Calculated properties

r2SCAN run on intermetallic ScTi3Ni12 in P-6m2, no. 187 finished: density = 7.99 g/cm³, formation energy with respect to competing phases = 5 meV/atom, atomization energy per atom = 5.06 eV/atom, density of states at the Fermi energy = 0.51 per eV per atom
r2SCAN run on intermetallic KSr3Ir8 in R32, no. 155 finished: density = 10.48 g/cm³, formation energy with respect to competing phases = 79 meV/atom, atomization energy per atom = 5.47 eV/atom, density of states at the Fermi energy = 0.58 per eV per atom
r²SCAN+rVV10 run on cesium thorium iodide (CsTh2I5) in P-1, no. 2 finished: density = 6.06 g/cm³, formation energy with respect to competing phases = 55 meV/atom, atomization energy per atom = 3.92 eV/atom
r2SCAN run on RbH6Si12C12O3I in P2_1/m, no. 11 finished: density = 2.84 g/cm³, atomization energy per atom = 5.59 eV/atom
r²SCAN+rVV10 run on cesium hafnium oxide (Cs2HfO3) in Cmcm, no. 63 finished: density = 6.48 g/cm³, formation energy with respect to competing phases = -82 meV/atom, atomization energy per atom = 5.56 eV/atom
r2SCAN run on NbCoSi in F-43m finished: density = 6.81 g/cm³, formation energy with respect to competing phases = 66 meV/atom, atomization energy per atom = 5.90 eV/atom
r2SCAN run on potassium gadolinium tin oxide (KGdSnO4) in P-42_1m, no. 113 finished: density = 6.02 g/cm³, formation energy with respect to competing phases = 51 meV/atom, atomization energy per atom = 5.27 eV/atom
r2SCAN run on titanium iron cobalt silicide (Ti2Fe3Co8Si3) in P4/mmm, no. 123 finished: density = 7.40 g/cm³, formation energy with respect to competing phases = 45 meV/atom, atomization energy per atom = 5.16 eV/atom, density of states at the Fermi energy = 0.15 per eV per atom
r2SCAN run on W4Mo4Re3Si22 in Cm finished: density = 8.70 g/cm³, formation energy with respect to competing phases = 37 meV/atom, atomization energy per atom = 5.80 eV/atom, density of states at the Fermi energy = 0.22 per eV per atom
r2SCAN run on intermetallic Hf6PtCd in F4_132, no. 210 finished: density = 14.03 g/cm³, formation energy with respect to competing phases = 73 meV/atom, atomization energy per atom = 5.89 eV/atom, density of states at the Fermi energy = 0.92 per eV per atom
r2SCAN run on Hf2 N2 Te1 in Immm, no. 71 finished: density = 8.92 g/cm³, formation energy with respect to competing phases = -31 meV/atom, atomization energy per atom = 6.59 eV/atom
r2SCAN run on intermetallic Ta2NiOs3Rh2 in P-4m2, no. 115 finished: density = 17.36 g/cm³, atomization energy per atom = 7.32 eV/atom, density of states at the Fermi energy = 0.726 per eV per atom
r²SCAN+rVV10 run on Mo16 O87 Se1 V16 in Cm, no. 8 finished: density = 3.81 g/cm³, formation energy with respect to competing phases = 92 meV/atom, atomization energy per atom = 5.73 eV/atom
r2SCAN run on nickel aluminum oxide (Ni3Al4O9) in C2/m, no. 12 finished: density = 4.70 g/cm³, atomization energy per atom = 5.84 eV/atom
r²SCAN+rVV10 run on vanadium ditelluride (VTe2) in P-3m1, no. 164 finished: density = 6.57 g/cm³, formation energy with respect to competing phases = 105 meV/atom, atomization energy per atom = 3.73 eV/atom, density of states at the Fermi energy = 0.57 per eV per atom
r2SCAN run on cesium zinc titanium sulfide (Cs2ZnTiS4) in Fddd, no. 70 finished: density = 3.36 g/cm³, formation energy with respect to competing phases = -15 meV/atom, atomization energy per atom = 3.89 eV/atom
r²SCAN+rVV10 run on Nd5Zn4I in P4/mmm finished: density = 7.15 g/cm³, formation energy with respect to competing phases = 61 meV/atom, density of states at the Fermi energy = 0.80 per eV per atom
PBEsol run on scandium tungsten boride (ScW3B4) in Amm2, no. 38 finished: density = 12.60 g/cm³, formation energy with respect to competing phases = 65 meV/atom, density of states at the Fermi energy = 0.31 per eV per atom
r²SCAN+U run on MgV3O6 in P1 finished: density = 4.05 g/cm³, formation energy with respect to competing phases = 95 meV/atom
r2SCAN run on scandium telluride (Sc3Te4) in I-43m, no. 217 finished: density = 5.30 g/cm³, formation energy with respect to competing phases = 48 meV/atom, atomization energy per atom = 4.43 eV/atom, density of states at the Fermi energy = 0.50 per eV per atom
r2SCAN run on intermetallic Er5TlGa2 in I4/mcm, no. 140 finished: density = 9.57 g/cm³, formation energy with respect to competing phases = -19 meV/atom, density of states at the Fermi energy = 0.64 per eV per atom
r2SCAN run on osmium selenide (Os3Se8) in R-3, no. 148 finished: density = 9.13 g/cm³, formation energy with respect to competing phases = 44 meV/atom, atomization energy per atom = 4.23 eV/atom, density of states at the Fermi energy = 0.51 per eV per atom
r²SCAN+rVV10 run on SrMgBiI in P-3m1 finished: density = 5.05 g/cm³, formation energy with respect to competing phases = 9 meV/atom, atomization energy per atom = 3.13 eV/atom
r2SCAN run on Cs2Sn2O3 in R-3m finished: density = 4.97 g/cm³, formation energy with respect to competing phases = 22 meV/atom, atomization energy per atom = 3.88 eV/atom [measured: Cs2Sn2O3 (orthorhombic, Pnma): density = 4.84 g/cm³]
r²SCAN+rVV10 run on vanadium(V) oxide (V2O5) in C2/m, no. 12 finished: density = 3.46 g/cm³, atomization energy per atom = 5.90 eV/atom [measured: V2O5 (Pmmn): density = 3.36 g/cm³ (293 K), cohesive energy = 5.56 eV per atom]
r2SCAN run on intermetallic ZrGaAl in Cmmm, no. 65 finished: density = 5.89 g/cm³, formation energy with respect to competing phases = 67 meV/atom, atomization energy per atom = 4.61 eV/atom, density of states at the Fermi energy = 0.29 per eV per atom
r²SCAN+rVV10 run on mercury zinc fluoride (Hg3ZnF4) in R-3, no. 148 finished: density = 7.40 g/cm³, formation energy with respect to competing phases = 177 meV/atom, atomization energy per atom = 2.43 eV/atom
r2SCAN run on rhenium technetium carbide (Re3TcC2) in Pmn2_1, no. 31 finished: density = 16.45 g/cm³, formation energy with respect to competing phases = -4 meV/atom, atomization energy per atom = 7.44 eV/atom, density of states at the Fermi energy = 0.25 per eV per atom
r²SCAN+rVV10 run on B4 F24 H16 Si6 Ti1 in C2, no. 5 finished: density = 1.96 g/cm³, formation energy with respect to competing phases = 28 meV/atom, atomization energy per atom = 4.33 eV/atom
r2SCAN run on potassium tungsten nitride (KW4N6) in Pmm2, no. 25 finished: density = 10.19 g/cm³, formation energy with respect to competing phases = 42 meV/atom, atomization energy per atom = 6.11 eV/atom, density of states at the Fermi energy = 0.25 per eV per atom
r²SCAN+U run on alpha-Cs2MoO4 in Pnma finished: density = 4.34 g/cm³, formation energy with respect to competing phases = -161 meV/atom [measured: density = 4.38 g/cm³ (orthorhombic, 298 K)]
r2SCAN run on scandium hafnium nitride (Sc2Hf3N6) in C2/m, no. 12 finished: density = 8.50 g/cm³, formation energy with respect to competing phases = 17 meV/atom, atomization energy per atom = 7.05 eV/atom